monoclinic HfO2, Mg_Hf–Ti_Hf, total magnetic moment 1 μB for q = -1 and 0 μB for q = -2 by HSE (remark: one charge is never the lowest (negative U); the host also self-traps holes; such energies were too low in their lab check) => vertical photoionization energy (hole release from charge -1) 2.45 eV
alpha-Al2O3, F_O, total magnetic moment 0 μB for q = +1 and 1 μB for q = 0 by HISS (remark: one charge is never the lowest (negative U); such values missed their lab check) => vertical photoionization energy (electron release from charge 0) 3.40 eV, vertical emission energy if radiative (hole capture at charge 0) 6.04 eV
hexagonal La2O3 [No. 164], Sr_La, total magnetic moment 1 μB for q = 0 and 0 μB for q = -1 by HISS (remark: the same atoms are lower as another defect; the host also self-traps holes; such values missed their lab check) => vertical photoionization energy (hole release from charge 0) 2.19 eV
diamond cubic Si [Fd-3m], B on Si's site next to interstitial Si, net spin 1 μB at charge 0 and 0 μB at charge -1 by r²SCAN (remark: one charge is never the lowest (negative U); such energies were too low in their lab check) => vertical photoionization energy (electron release from charge -1) 0.40 eV, vertical emission energy if radiative (hole capture at charge -1) 0.37 eV, vertical photoionization energy (hole release from charge 0) 0.77 eV
wurtzite GaN [No. 186], P_N–F_i, M_tot = 0 μ_B at q = +3, M_tot = 1 μ_B at q = +2, metastable state at q = +2 by DD-r2SCAN (remark: it has rearranged away from the named sites; one charge is never the lowest (negative U); such values missed their lab check) => vertical photoionization energy (electron release from charge +2) 2.31 eV, vertical emission energy if radiative (hole capture at charge +2) 1.38 eV
β-N4Si3, Ge_Si–Hf_Si, M_tot = 1 μ_B at q = -1, M_tot = 0 μ_B at q = -2, metastable state at q = -2 by HISS (remark: one charge is never the lowest (negative U); such values missed their lab check) => vertical photoionization energy (electron release from charge -2) 2.62 eV, vertical emission energy if radiative (hole capture at charge -2) 4.00 eV
monoclinic O2Zr [No. 14], Ga_Zr, M_tot = 2 μ_B at q = +1, M_tot = 1 μ_B at q = 0, metastable state at q = 0 by r²SCAN (remark: the same atoms are lower as another defect; the host also self-traps holes; such energies were too low in their lab check) => vertical photoionization energy (hole release from charge +1) 1.04 eV
HfO4Zr [No. 7], Si_Hf, M_tot = 0 μ_B at q = 0, M_tot = 1 μ_B at q = -1, metastable state at q = 0 by HISS (remark: such values missed their lab check) => vertical photoionization energy (electron release from charge -1) 3.32 eV